DFT results

Task: estimate the HSE06 on r2SCAN geometries result for a Ga atom (bonded to 5 O; to 4 O without the defect; 2.91 Å from the defect) at interstitial H (charge -1; as H on metal; nearest metals Ga at 1.5 Å, Ga at 1.9 Å, Ga at 2.9 Å, Ga at 3.2 Å and Ga at 3.3 Å) in amorphous Ga2O3 (remark: such values missed their lab check; a learned potential made the glass; usually not the lowest form at this charge).
Answer: ⁷¹Ga quadrupolar coupling constant C_Q 11.7 MHz